DFT results

Q: What does r²SCAN give for Se_As at the In0.25Ga0.75As/GaAs(001) interface (impurity sheet density 0.78×10¹⁴ cm⁻²)?
A: The interfacial segregation energy relative to bulk GaAs is -0.14 eV and the interfacial segregation energy relative to bulk In0.25Ga0.75As is 0.06 eV.

Task: estimate the r²SCAN+rVV10 result for Li(110) on B-ended YB2(0001) (aluminium diboride structure).
Answer: separation work 3.96 J/m², work of adhesion (lesser of the work of separation and twice the metal surface energy) 1.10 J/m², θ_c 0 degrees and vertical distance across the interface 1.42 Å

Q: What does r²SCAN with HSE06 band edges give for the Y3Si5/Si(100) metal-semiconductor junction, with segregated N (remark: this method failed its lab check)?
A: The Φ_Bn is 0.37 eV and the Φ_Bp is 0.75 eV.

Q: What does r²SCAN+rVV10 with HSE06 band edges give for Zn(0001) on PbF2(111) (fluorite structure)?
A: The Φ_Bn is 2.11 eV.

Task: estimate the HSE06 + spin-orbit coupling result for In0.75Al0.25As/InAs0.875Sb0.125 on GaSb(001).
Answer: barrier height for electrons going from In0.75Al0.25As to InAs0.875Sb0.125 -0.300 eV, barrier height for holes going from In0.75Al0.25As to InAs0.875Sb0.125 -0.196 eV, calculated band gap of In0.75Al0.25As 0.631 eV and calculated band gap of InAs0.875Sb0.125 0.135 eV

Q: What does r²SCAN+rVV10 give for Fd-3m Ge(110) on P-4m2 AlInP2(100) [zincblende (110)]?
A: The ideal work of adhesion is 2.24 J/m², the shortest interatomic distance across the interface is 2.37 Å and the interfacial dipole is 0.14 eV.

Q: What does r²SCAN+rVV10 give for orthorhombic Cu3Al(100) on a hexagonal Ti3SiC2(0001) substrate?
A: The ideal work of separation (W_sep) is 4.05 J/m², the shortest interatomic distance across the interface is 2.53 Å and the Φ(Cu3Al) − Φ(Ti3SiC2) is 0.07 eV.

Task: estimate the r²SCAN result for the largely disordered HfPb/amorphous Al2O3 interface, with 4.5 interfacial O atoms per nm² (remark: a learned potential made the glass; this method failed its lab check).
Answer: WF_eff 3.882 eV

Task: estimate the r²SCAN+rVV10 with HSE06 band edges result for cubic HfO2(110) with a hexagonal MgTe(11-20) overlayer.
Answer: barrier height for holes going from MgTe to HfO2 3.16 eV and barrier height for electrons going from HfO2 to MgTe 0.84 eV

Q: What does r²SCAN+rVV10 give for Fm-3m TiC(100) on Fm-3m Ar(111)?
A: The shortest interatomic distance across the interface is 3.29 Å and the interfacial dipole is 0.48 eV.

Q: What does HSE give for yttrium substitution for nickel at the NiSi(101)/Si(111) interface (impurity sheet density 1.95×10¹⁴ cm⁻²) (remark: another sort of site lies lower; a lone dopant may differ; an idealized interface; the same calculation in r2SCAN failed its lab check)?
A: The n-type Schottky barrier Φ_Bn is 0.27 eV and the p-type Schottky barrier height is 0.89 eV.

Q: What does r²SCAN+rVV10 give for cubic TmN(100) on a tetragonal CaMoO4(001) substrate?
A: The ideal work of separation (W_sep) is 0.73 J/m², the shortest interatomic distance across the interface is 2.30 Å and the interfacial dipole is -0.65 eV.

Q: What does r²SCAN+rVV10 with HSE06 band edges give for Pd(001) on top of baddeleyite-type ZrO2(111)?
A: The Φ_Bn is 1.95 eV.

Task: estimate the r²SCAN result for substitutional N on the Si site at the CoSi2(001)/Si(001) interface with half an atomic plane of Co (impurity sheet density 0.84×10¹⁴ cm⁻²) (remark: another sort of site lies lower; an idealized interface; this method failed its lab check).
Answer: change in n-type Schottky barrier height (doped − undoped) -0.09 eV

Q: What does r²SCAN+rVV10 with HSE06 band edges give for cubic PrH2(110) on top of orthorhombic RuAs2(010) (remark: this method failed a lab check: a barrier's change between two metals on one substrate; 4f levels left out)?
A: The Φ_Bn is 0.00 eV and the Φ_Bp is 1.00 eV.

Q: What does r²SCAN give for the WIr3/SiGe(110) metal-semiconductor junction?
A: The specific interfacial energy is 0.80 J/m².

Task: estimate the r²SCAN+rVV10 with HSE06 band edges result for a bilayer with PtSTe on top of TiNBr (remark: unreliable, as it has next to no gap; this method failed a lab check: barrier for holes).
Answer: barrier height for holes going from TiNBr to PtSTe -1.227 eV

Task: estimate the r²SCAN+rVV10 result for orthorhombic PbZrO3(001) (distorted by relaxation) on a hexagonal MoN(10-10) substrate (remark: it rests on a soft mode; an idealized interface; this method failed its lab check).
Answer: relaxed-ion inverse interface capacitance 1.3 m²/F and relaxed-ion EOT penalty 0.5 Å

Q: What does r²SCAN give for the VSi2/Si(110) metal-semiconductor junction, with segregated As?
A: The specific interfacial energy is 1.43 J/m².

Task: estimate the r²SCAN+rVV10 result for cubic PrB6(111) on a hexagonal InGaO3(0001) substrate (remark: this method failed a lab check: work of separation).
Answer: ideal work of separation (W_sep) 1.27 J/m²

Task: estimate the a dielectric-dependent hybrid + spin-orbit coupling result for the KTaO3/Sr0.5Pb0.5HfO3 heterojunction (substrate: KTaO3(001)).
Answer: barrier height for holes going from KTaO3 to Sr0.5Pb0.5HfO3 -0.979 eV, calculated band gap of KTaO3 3.775 eV and calculated band gap of Sr0.5Pb0.5HfO3 3.877 eV

Task: estimate the r²SCAN with HSE06 band edges result for the Pt3Mo/amorphous Al2O3 interface (remark: a learned potential made the glass; doubtful).
Answer: Φ_Bp 3.399 eV

Task: estimate the r²SCAN+rVV10 with HSE06 band edges result for tetragonal Zr3GeO8(101) with an orthorhombic BiTaO4(010) overlayer.
Answer: barrier height for holes going from BiTaO4 to Zr3GeO8 0.61 eV and barrier height for electrons going from Zr3GeO8 to BiTaO4 -0.89 eV

Q: What does r²SCAN give for the HfRh3/InAlAs2(110) metal-semiconductor junction?
A: The specific interfacial energy is 0.46 J/m².